When the (013) facet of NiNd2BaO5 in Immm is calculated with DFT (r2SCAN), the surface energy σ is 0.9 J/m^2.

We ran r²SCAN+rVV10 on the (001) facet of CdCu2SiTe2S2 in Fmm2 and found that its surface energy σ is 0.5 J/m^2.

When the (301) facet of Sc6Te2Se in Pnma is calculated with r²SCAN+rVV10, the surface energy σ is 1.1 J/m^2.

We ran DFT (r2SCAN) on the (310) surface of CaLa8Ir4 in I4/m and found that its surface energy σ is 0.6 J/m^2.

We ran DFT (r2SCAN) on the (111) facet of ordered Hf0.0625Zr0.9375O2 in I-42m and found that its surface energy σ is 1.3 J/m^2.

When the (001) facet of Ga8FeEr2 in P4/mmm is calculated with DFT (r2SCAN), the surface energy σ is 1.2 J/m^2.

When the (01-1) facet of Sc6TmLa17O36 in P1 is calculated with DFT (r2SCAN) (remark: may be polar), the surface energy σ is 1.1 J/m^2.

When the (111) surface of Ba2Al3Si in Pmm2 is calculated with DFT (r2SCAN), the surface energy σ is 0.7 J/m^2.

When the (010) surface of Sc5As4Te in Immm is calculated with DFT (r2SCAN), the surface energy σ is 0.6 J/m^2.

We ran DFT (r2SCAN) on the (10-10) facet of Al3Zr5C in P63/mcm and found that its surface energy σ is 1.7 J/m^2.

We ran DFT (r2SCAN) on the (103) facet of NiCoY in Imma and found that its surface energy σ is 1.6 J/m^2.

When the (210) surface of Al5Se8 in F-43m is calculated with r²SCAN+rVV10 (remark: perhaps lowered by a distortion), the surface energy σ is 0.4 J/m^2.

When the (11-23) facet of BiSnCdSb in R3m is calculated with r²SCAN+rVV10, the surface energy σ is 0.4 J/m^2.

When the (0001) facet of Ba4O3 in R-3m is calculated with DFT (r2SCAN), the surface energy σ is 0.5 J/m^2.

We ran r²SCAN+rVV10 on the (01-11) facet of Tl2NbTi3C2 in P3m1 and found that its surface energy σ is 2.2 J/m^2.

When the (001) facet of AgCa2Sr in Cmcm is calculated with DFT (r2SCAN), the surface energy σ is 0.5 J/m^2.

We ran DFT (r2SCAN) on the (103) facet of Zn4Ni15Ge in P4/mmm and found that its surface energy σ is 2.3 J/m^2.

We ran DFT (r2SCAN) on the (113) facet of MoNbTa in Fmm2 and found that its surface energy σ is 2.6 J/m^2.

We ran DFT (r2SCAN) on the (10-10) facet of Rh3CaB2 in P6/mmm and found that its surface energy σ is 1.9 J/m^2.

We ran DFT-PBEsol on the (0001) facet of Ti2CrO6 in P-31m and found that its surface energy σ is 0.6 J/m^2.

We ran DFT (r2SCAN) on the (111) surface of A15 Nb3Al in Pm-3n and found that its surface energy σ is 2.2 J/m^2.

We ran DFT (r2SCAN) on the (120) facet of W2Li3N5 in I41 and found that its surface energy σ is 1.2 J/m^2.

We ran DFT (r2SCAN) on the (11-20) facet of Al7Ca2 in R-3m and found that its surface energy σ is 0.9 J/m^2.

We ran DFT (r2SCAN) on the (110) facet of WTi in Fd-3m and found that its surface energy σ is 2.5 J/m^2.

When the (012) facet of Ru2Ta in Pnma is calculated with DFT (r2SCAN), the surface energy σ is 2.9 J/m^2.

We ran r²SCAN+rVV10 on the (010) facet of In2Na2SiS6 in Cc (remark: perhaps lowered by a distortion) and found that its surface energy σ is 0.5 J/m^2.

We ran r²SCAN+rVV10 on the (131) facet of GaSc6Te3S2 in C2/m and found that its surface energy σ is 0.7 J/m^2.

When the (100) facet of PdNd4O7 in P-1 is calculated with DFT (r2SCAN), the surface energy σ is 0.9 J/m^2.

We ran r²SCAN+rVV10 on the (0001) facet of Bi2Ca3Se6 in R-3m and found that its surface energy σ is 0.1 J/m^2.

When the (10-11) facet of Al2YSi2 in P-3m1 is calculated with DFT (r2SCAN), the surface energy σ is 0.9 J/m^2.

We ran DFT (r2SCAN) on the (11-23) surface of MgZnSn in P63mc and found that its surface energy σ is 0.8 J/m^2.

We ran r²SCAN+rVV10 on the (211) facet of kesterite-type ZnCu2GeTe4 and found that its surface energy σ is 0.6 J/m^2.